According to r2SCAN, orthorhombic Al3 Ca1 Pd1 (Pnma, orthorhombic) has a colour CIELAB (L*) of 79, a colour CIELAB (a*) of 0.00, a colour CIELAB (b*) of 0.00 and a colour CIELAB (C*) of 1.

At the HSE06 level, tetragonal Ba4 Pb1 Se5 (I4, tetragonal) shows a computed least direct gap of 3.11 eV, a computed band gap with spin-orbit coupling of 2.71 eV and a computed least direct gap with spin-orbit coupling of 2.72 eV.

At the r2SCAN+rVV10 level, C14H8O4 (P21/c) shows an energy above hull of 218 meV/atom, a cohesive energy of 5.58 eV/atom and a density of 1.68 g/cm³.

According to r2SCAN, monoclinic As1 Ca6 N1 P2 (P2_1/c, monoclinic) has a gap slope with pressure of 27.2 meV/GPa, a computed gap slope with log volume of -1.41 eV, a computed least direct gap slope with log volume of -1.41 eV and a hydrostatic bulk modulus of 51.7 GPa.

At the r2SCAN level, tetragonal Ge3 La2 P1 Pt4 (P-4m2, tetragonal) shows a states at Fermi level with spin-orbit coupling of 0.56 per eV per atom.

According to r2SCAN+rVV10, Sr4AlSb4 (P42/nmc) has a mean Bader basin volume (Sr) of 21.6 Å³, a mean Bader basin volume (Al) of 9.9 Å³ and a mean Bader basin volume (Sb) of 54.1 Å³.

At the r2SCAN level, Ti2Nb5Mo4 (C2/m) shows a reflectance (450 nm) of 57 %, a reflectance (550 nm) of 59 %, a reflectance (633 nm) of 62 % and a reflectance (650 nm) of 62 %.

According to r2SCAN, Y8IrGa2 (C2/m) has an elastic constant (C11) of 85.2 GPa, an elastic constant (C12) of 37.3 GPa, an elastic constant (C13) of 41.6 GPa, an elastic constant (C22) of 91.3 GPa, an elastic constant (C23) of 49.6 GPa and an elastic constant (C33) of 88.1 GPa.

At the r2SCAN level, TiV2Al3 (Cmmm) shows a field gradient Vzz (Ti) of 2.87 ×10²¹ V/m², a field gradient's asymmetry (Ti) of 0.00, a quadrupole coupling size (Ti) of 17.1 MHz, a highest NQR line (Ti) of 3.67 MHz, a field gradient Vzz (V) of 2.10 ×10²¹ V/m² and a field gradient's asymmetry (V) of 0.36.

At the r2SCAN level, tetragonal Y1 Zn3 Zr2 (P4/mmm, tetragonal) shows a colour CIELAB (L*) of 79, a colour CIELAB (a*) of -3, a colour CIELAB (b*) of 4 and a colour CIELAB (C*) of 5.

According to r2SCAN, tetragonal Nb4 Ta3 Zr1 (P4/mmm, tetragonal) has a formation energy of 0.05 eV/atom.

According to r2SCAN with spin–orbit coupling, monoclinic As2 Au2 Cs3 K1 (Pm, monoclinic) has a valence spin splitting of 9 meV, a valence spin splitting coefficient α of 0.13 eV Å, a conduction spin splitting of 6 meV and a conduction spin splitting coefficient α of 0.20 eV Å.

At the r2SCAN level, orthorhombic Al1 La12 Si5 (Immm, orthorhombic) shows a reflectance (450 nm) of 52 %, a reflectance (550 nm) of 56 %, a reflectance (633 nm) of 57 % and a reflectance (650 nm) of 57 %.

At the r2SCAN+rVV10 level, Cu2WSe4 (I-42m) shows a gap slope with pressure of -79.2 meV/GPa, a computed gap slope with log volume of 1.95 eV, a computed least direct gap slope with log volume of 1.74 eV and a hydrostatic bulk modulus of 24.7 GPa.

At the r2SCAN level, monoclinic barium dicarbide (C2/c, monoclinic) shows a shear modulus of 10.2 GPa, a Young's modulus of 28.4 GPa, a Poisson ratio of 0.39, a density of 3.82 g/cm³, a hydrostatic bulk modulus of 39.9 GPa and a universal anisotropy index of 5.5. Experimentally, BaC2 (I4/mmm) has a density of 3.9 g/cm³ (X-ray density).

At the r2SCAN+U level, 2H-BaNiO3 (P63/mmc) shows a mean Bader basin volume (Ba) of 22.6 Å³, a mean Bader basin volume (Ni) of 6.5 Å³ and a mean Bader basin volume (O) of 12.3 Å³.

At the r2SCAN level, tetragonal Cr1 Pd15 Zn4 (P4/mmm, tetragonal) shows a states at the Fermi level of 1.03 per eV per atom.

According to r2SCAN, tetragonal Al1 In1 Pt6 (P4/mmm, tetragonal) has a states at Fermi level with spin-orbit coupling of 0.68 per eV per atom.

According to r2SCAN, tetragonal In3 Pd4 Sb1 Sr2 (P-4m2, tetragonal) has a resistivity times mean free path along worst axis of 49.1 ×10⁻¹⁶ Ω m².

At the r2SCAN+U level, triclinic F6 Fe1 Hf1 (P-1, triclinic) shows a volume of 15.2 Å³/atom.

At the r2SCAN shifted to the HSE06 gap level, monoclinic C1 Na1 O3 Tl1 (C2/m, monoclinic) shows an onset of direct absorption at 1 per μm of 3.76 eV, a computed onset above band gap of 0.85 eV, an onset of direct absorption at 10 per μm of 3.91 eV, a direct absorption at 589 nm of 0.00 per μm and an efficiency of an ideal solar cell 0.5 μm thick by direct absorption of 0.4 %.

According to r2SCAN, CoRu2Al3 (P4/mmm) has a permittivity at 633 nm (ε1) of -2.0 and a permittivity at 633 nm (ε2) of 10.

At the r2SCAN level, tetragonal Fe2 Ni1 W1 (I-4m2, tetragonal) shows a resistivity times mean free path along worst axis of 11.7 ×10⁻¹⁶ Ω m² and a spin polarisation of current of -13 %.

According to r2SCAN+rVV10, ScPaBr6 (C2/m) has a hole density of states mass of 4.5 m_e, an effective density of valence states at 300 K of 2.4e+20 per cm³ and a distance to the next valence band of its spin of 0.42 eV.